{"formula": "rock-salt PbTe", "case": "(110) surface plane, 11.4 Å film", "xc": "PBEsol", "specific surface energy [J m⁻²]": 0.43}